Calculated properties

Q: What does Meep, on r2SCAN give for HfRh3B (Pm-3m)?
A: The WGP extinction ratio at 365 nm is 41.6 dB and the pass-axis transmittance of the wire grid at 365 nm is 63 %.